First-principles data

compound  space group  system  theory  remark  result
BiAlRuO₆  P4₂nm  -  r²SCAN  -  phonon contribution to the Helmholtz free energy (T = 50 K) 73 meV per atom; phonon contribution to the Helmholtz free energy (T = 100 K) 72 meV per atom; phonon contribution to the Helmholtz free energy (T = 200 K) 65 meV per atom; phonon contribution to the Helmholtz free energy (T = 298 K) 51 meV per atom; phonon contribution to the Helmholtz free energy (T = 600 K) -26 meV per atom; phonon contribution to the Helmholtz free energy (T = 1000 K) -183 meV per atom
AsTeSe  C2/m  -  r2SCAN + spin-orbit coupling  The undoped crystal's own electrons and holes change the coefficient by 10 μV/K or more up to 10¹⁹ per cm³ at 600 K and up to 10¹⁹ at 900 K, and the second set's often at heavier doping and lower temperature too. Those values hang on the gap, and on giving electrons and holes the same relaxation time. r2SCAN usually makes a gap too narrow. HSE06 gives these bands a gap of 0.43 eV  undoped Seebeck coefficient at 300 K 122 uV/K; undoped Seebeck coefficient at 600 K 91 uV/K; undoped Seebeck coefficient at 900 K 77 uV/K
Ba₄TiSb₄  P4₂/nmc  -  r2SCAN+rVV10  -  c_v at 298 K 0.202 J g⁻¹ K⁻¹
Ni2ZnGe  Fm-3m  -  r²SCAN  without LO-TO splitting  highest-frequency Γ mode without LO–TO splitting 218 cm⁻¹
YMgCuP₂  P3m1  -  r²SCAN  signs depend on the cell's orientation  electronic contribution to the Pockels coefficient r13 0.40 pm/V; electronic contribution to the Pockels coefficient r51 0.40 pm/V; electronic contribution to the Pockels coefficient r33 0.79 pm/V; electronic contribution to the Pockels coefficient r22 -0.57 pm/V
Ag2CdSiTe2Se2  C2  -  r2SCAN+rVV10 and r2SCAN  -  position of the strongest Raman peak 186 cm⁻¹; percentage share of the strongest Raman line in the spectrum's area 49; Raman efficiency of the strongest peak 6400 ×10⁻⁹ per cm per sr; total Raman scattering efficiency 13000 ×10⁻⁹ per cm per sr; mean ε_∞ 8.24
WMo3Te2S6  P-6m2  -  r2SCAN+rVV10  without LO-TO splitting  highest-frequency Γ mode without LO–TO splitting 457 cm⁻¹
BaZnOTe  P6₃mc  p-type transport  HSE06 + spin-orbit coupling  -  thermopower at 600 K for a doping level of 1e+18 cm⁻³ 493 uV/K; thermopower at 600 K for a doping level of 1e+19 cm⁻³ 299 uV/K; thermopower at 600 K for a doping level of 1e+20 cm⁻³ 132 uV/K; thermopower at 600 K for a doping level of 1e+21 cm⁻³ 45 uV/K